DFT results

Zr3SiGe2N8 (space group C2, monoclinic) | GLLB-SC | hole mass (harmonic mean over directions): 1.038 m_e
Bi2ScSbS3Te3 (space group Cm) | r2SCAN+rVV10 | hole mass (harmonic mean over directions): 0.229 m_e
InAlO3 (space group R-3c) | GGA-PBEsol | hole mass (harmonic mean over directions): 1.673 m_e
gallium aluminum indium oxide Ga2AlInO6 (space group Cm, monoclinic) | GGA-PBEsol (remark: doubtful) | hole mass (harmonic mean over directions): 3.760 m_e
TiZrSnSiO8 (space group P-1) | r²SCAN | hole mass (harmonic mean over directions): 1.818 m_e
SnGeSSe (space group R3m, rhombohedral) | GLLB-SC (remark: doubtful) | hole mass (harmonic mean over directions): 0.217 m_e
rutile TiO2 (space group P42/mnm) | vdW-DF2 | hole mass (harmonic mean over directions): 2.637 m_e; vs measured: TiO2 (anatase, I41/amd): hole mass = 0.8 m_e (298 K)
SnGeS2Se2 (space group P21/m, monoclinic) | PBE+D3(BJ) (remark: doubtful) | hole mass (harmonic mean over directions): 0.612 m_e
SrCaPbSnO6 (space group Cm, monoclinic) | PBE+D3(BJ) (remark: doubtful) | hole mass (harmonic mean over directions): 2.322 m_e
SbPbAsO6 (space group P312, trigonal) | r²SCAN | hole mass (harmonic mean over directions): 0.643 m_e
aluminum indium gallium sulfide AlInGa2S6 (space group R3, rhombohedral) | RPBE | hole mass (harmonic mean over directions): 0.635 m_e
lead nickel tungsten oxide Pb2NiWO6 (space group Fm-3m, cubic) | r²SCAN (remark: doubtful) | hole mass (harmonic mean over directions): 0.712 m_e
gallium aluminum telluride GaAlTe2 (space group P3m1, trigonal) | PBE+D3(BJ) | hole mass (harmonic mean over directions): 0.254 m_e
SnGe2S5O (space group P1, triclinic) | GGA-PBE (remark: doubtful) | hole mass (harmonic mean over directions): 1.365 m_e
MgZnCl4 (space group P2/m), sheet, 1 layer | GLLB-SC (remark: doubtful) | hole mass (harmonic mean over directions): 1.216 m_e
Cd2I3Cl (space group R-3m, rhombohedral), isolated sheet, 1-layer | PBE+D3(BJ) | hole mass (harmonic mean over directions): 0.579 m_e
Ga4Al2P3As3 (space group Cm, monoclinic) | GGA-PBEsol | hole mass (harmonic mean over directions): 0.215 m_e
InGaScAlO6 (space group Cm, monoclinic) | GGA-PBEsol | hole mass (harmonic mean over directions): 2.093 m_e
Bi3SbSe3Te3 (space group Cm), sheet, 2 layers | PBE+D3(BJ) | hole mass (harmonic mean over directions): 0.242 m_e
Ge2SnSiO8 (space group Immm, orthorhombic) | rev-vdW-DF2 | hole mass (harmonic mean over directions): 1.358 m_e
SbI3Cl3F5 (space group P1, triclinic) | PBE+D3(BJ) (remark: doubtful) | hole mass (harmonic mean over directions): 4.703 m_e
Ga4Se3S (space group Cm, monoclinic), isolated sheet, 2 monolayers | DFT-LDA | hole mass (harmonic mean over directions): 2.499 m_e
In3Ga2P3As2 (space group Cm, monoclinic) | GGA-PBE (remark: doubtful: the gap is so narrow that the bands may be inverted) | hole mass (harmonic mean over directions): 0.052 m_e
3R-MoSe2, isolated sheet, 1-layer | DFT-LDA | hole mass (harmonic mean over directions): 0.629 m_e
barium tin fluoride BaSnF4 (space group P4/nmm, tetragonal) | PBE+D3(BJ) (remark: doubtful) | hole mass (harmonic mean over directions): 2.145 m_e
Bi3SbTe6 (space group Cm, monoclinic), isolated sheet, 1-layer | PBE+D4 | hole mass (harmonic mean over directions): 0.527 m_e
Sr2ZrPbO6 (space group P4/mbm) | GGA-PBE (remark: doubtful) | hole mass (harmonic mean over directions): 1.996 m_e
hafnium zirconium tin oxide HfZrSn2O8 (space group I-4, tetragonal) | revPBE | hole mass (harmonic mean over directions): 2.224 m_e
GeBiSbTe4 (space group R3m) | DFT-LDA | hole mass (harmonic mean over directions): 0.066 m_e
mercury zinc sulfide Hg2Zn3S5 (space group R3m, rhombohedral) | r²SCAN | hole mass (harmonic mean over directions): 0.393 m_e
PbO (space group Pmn21) | DFT-LDA | hole mass (harmonic mean over directions): 3.008 m_e
Ge3Sn3N8 (space group R-3m) | PBE+D3(BJ) (remark: doubtful) | hole mass (harmonic mean over directions): 1.134 m_e